NbN on 2.5 nm HfO2 and 0.4 nm SiO2, oxygen plane with 3 N by Tsu-Esaki tunnelling with the PBEsol/HSE06 barrier and PBEsol band mass -> log₁₀(J_gate) -4.59 A/cm²
NbC/2.2 nm HfO2/0.4 nm SiO2 (cap plane: 1 Al, O-plane vacancies: 3, contact-plane vacancies: 4, 2nd plane: 2 N) by Tsu-Esaki tunnelling with the PBEsol/HSE06 barrier and PBEsol band mass -> log₁₀(J_gate) -5.53 A/cm²